Computed values

With r2SCAN, we obtain for the neutral fluorine interstitial in Rb2CdSnTe4 (I-42m, no. 121) (pure-element reservoirs, 32-atom supercell) (remark: doubtful) a formation energy of -1.89 eV.